Simulation summary

Formula & Symmetry & System & Method & Remark & Result \\
\hline
HfTi2W3N6 & P3m1 & - & DFT (PBEsol) & - & electronic density of states near the Fermi level (within about 0.4 eV) 0.372 states/eV per atom \\
trigonal C$_5$Si$_7$ & P3m1, #156 & - & PW91 & - & electronic density of states near the Fermi level (within about 0.4 eV) 0.186 states/eV per atom \\
TaHf5C4Si2 & P-3m1 & - & LDA (VWN) & - & electronic density of states near the Fermi level (within about 0.4 eV) 0.264 states/eV per atom \\
trigonal ZrW$_5$N$_6$ & P$\bar{3}$1m, #162 & under uniaxial strain of +1% in the [1$\bar{1}$00] direction & r2SCAN meta-GGA & - & electronic density of states near the Fermi level (within about 0.4 eV) 0.421 states/eV per atom \\
rhombohedral NbMoGa$_{10}$ & R$\bar{3}$, #148 & - & DFT (PBE) & - & electronic density of states near the Fermi level (within about 0.4 eV) 0.245 states/eV per atom \\
Mo7CrN8 & P3m1 & +3.6% biaxial strain in the (0001) plane & WC & doubtful: the average over energy may be far from the value at the Fermi level itself, and can even change the other way & electronic density of states near the Fermi level (within about 0.4 eV) 0.420 states/eV per atom \\
Ru5Co3Al8 & Pmmm & +1.12% shear strain between [010] and [001] & optB88-vdW & - & electronic density of states near the Fermi level (within about 0.4 eV) 0.592 states/eV per atom \\
rhombohedral Y$_3$Pd$_4$ & R$\bar{3}$, #148 & under uniaxial strain of +4.5% in the [0001] direction & LAK & - & electronic density of states near the Fermi level (within about 0.4 eV) 0.501 states/eV per atom \\
monoclinic TiPtSi$_2$ & Pm, #6 & under uniaxial strain of +1% in the [100] direction & DFT (PBEsol) & - & electronic density of states near the Fermi level (within about 0.4 eV) 0.609 states/eV per atom; strain energy 0.761 meV atom⁻¹; uniaxial stress (+ tensile, − compressive) 1.335 GPa \\
Pd4GeSi3 & P21/m & - & DFT (PBE) & - & electronic density of states near the Fermi level (within about 0.4 eV) 0.268 states/eV per atom \\
Hf2TiN3 & C2/m & C2/m order & DFT-LDA & - & electronic density of states near the Fermi level (within about 0.4 eV) 0.369 states/eV per atom \\
trigonal MnFe$_2$Ni$_9$ & P$\bar{3}$m1, #164 & biaxial ε$_∥$ = +4.5%, (0001) plane & RPBE & - & electronic density of states near the Fermi level (within about 0.4 eV) 0.828 states/eV per atom; spin polarization P close to the Fermi level -49.87 %; maximum atom-resolved spin moment 3.570 μ_B \\
VReS4 & P-3m1, trigonal & - & optB88-vdW & - & electronic density of states near the Fermi level (within about 0.4 eV) 0.687 states/eV per atom; spin polarization P close to the Fermi level -6.58 %; maximum atom-resolved spin moment 0.613 μ_B \\
cubic AuO$_2$ & Fd$\bar{3}$m, #227 & - & DFT (PBE) & doubtful & electronic density of states near the Fermi level (within about 0.4 eV) 0.928 states/eV per atom \\
hexagonal SbB$_5$N$_6$ & P$\bar{6}$m2, #187 & - & DFT-LDA & - & electronic density of states near the Fermi level (within about 0.4 eV) 0.145 states/eV per atom \\
CuO & P63/mmc & at 0.5 GPa & DFT-LDA & doubtful: it relaxed to a cell whose proportions differ from the given one's by over 8% & electronic density of states near the Fermi level (within about 0.4 eV) 0.947 states/eV per atom \\
orthorhombic Ge$_2$InGa$_3$S$_8$ & C222, #21 & - & DFT (PBE) & - & electronic density of states near the Fermi level (within about 0.4 eV) 0.224 states/eV per atom \\
trigonal WTa$_3$Se$_5$Te$_3$ & P3m1, #156 & - & rVV10 & - & electronic density of states near the Fermi level (within about 0.4 eV) 0.593 states/eV per atom \\
monoclinic LiAg$_3$Ir$_2$O$_6$ & C2/m, #12 & under uniaxial strain of -2% in the [010] direction & DFT (PBEsol) & - & electronic density of states near the Fermi level (within about 0.4 eV) 0.481 states/eV per atom; spin polarization P close to the Fermi level -39.28 %; maximum atom-resolved spin moment 0.619 μ_B \\
orthorhombic WMoN$_2$ & Amm2, #38 & - & r2SCAN meta-GGA & - & electronic density of states near the Fermi level (within about 0.4 eV) 0.489 states/eV per atom; total energy minus that of the P$\bar{6}$m2 configuration in which 25% of pairs are unlike 3.151 meV atom⁻¹ \\
NbVO4 & I41md & -4.5% uniaxial strain along [001] & r2SCAN meta-GGA & - & electronic density of states near the Fermi level (within about 0.4 eV) 0.214 states/eV per atom; spin polarization P close to the Fermi level 81.58 %; maximum atom-resolved spin moment 1.644 μ_B \\
trigonal Sn$_4$Si$_4$C$_5$Ge$_3$ & P3m1, #156 & at 6 gigapascals & r2SCAN+rVV10 & - & electronic density of states near the Fermi level (within about 0.4 eV) 0.144 states/eV per atom \\
NiSb3 & Im-3 & -1.5% biaxial strain in the (110) plane, other dimensions held & DFT (PBE) & - & electronic density of states near the Fermi level (within about 0.4 eV) 0.516 states/eV per atom; strain energy 6.107 meV atom⁻¹; mean in-plane stress σ$_∥$ (positive = tensile) -2.706 GPa \\
cubic CuNi$_2$O$_4$ & Fd$\bar{3}$m, #227 & - & WC & doubtful & electronic density of states near the Fermi level (within about 0.4 eV) 0.539 states/eV per atom; spin polarization P close to the Fermi level 50.46 % \\
Sr2ZrRuO6 & Pmna & - & vdW-DF2 & - & electronic density of states near the Fermi level (within about 0.4 eV) 0.280 states/eV per atom; spin polarization P close to the Fermi level -61.60 %; maximum atom-resolved spin moment 1.366 μ_B \\
ZrNb5N6 & R32 & - & r2SCAN meta-GGA & - & electronic density of states near the Fermi level (within about 0.4 eV) 0.280 states/eV per atom \\
monoclinic Hf$_2$Sb$_2$TeSe & P2$_1$/m, #11 & at 3 gigapascals & TPSS & - & electronic density of states near the Fermi level (within about 0.4 eV) 0.443 states/eV per atom \\
hexagonal ReSSe & P$\bar{6}$m2, #187 & lattice fixed to that of WSSe & PBE+D3(BJ) & - & electronic density of states near the Fermi level (within about 0.4 eV) 0.808 states/eV per atom; spin polarization P close to the Fermi level 2.64 %; maximum atom-resolved spin moment 0.285 μ_B \\
monoclinic Sn$_3$Si$_4$C$_5$Ge$_2$ & Cm, #8 & - & DFT (PBEsol) & - & electronic density of states near the Fermi level (within about 0.4 eV) 0.186 states/eV per atom \\
hexagonal ZrNi$_6$Si$_6$ & P6/mmm, #191 & under uniaxial strain of -0.75% in the [0001] direction & DFT (PBEsol) & - & electronic density of states near the Fermi level (within about 0.4 eV) 0.554 states/eV per atom; strain energy 0.815 meV atom⁻¹; uniaxial stress (+ tensile, − compressive) -3.143 GPa \\
VO2(B) & C2/m & - & DFT (PBEsol) & - & electronic density of states near the Fermi level (within about 0.4 eV) 0.431 states/eV per atom; spin polarization P close to the Fermi level 82.04 %; maximum atom-resolved spin moment 0.789 μ_B \\
rhombohedral CsTe$_2$S$_6$ & R$\bar{3}$m, #166 & - & DFT (PBEsol) & - & electronic density of states near the Fermi level (within about 0.4 eV) 0.524 states/eV per atom \\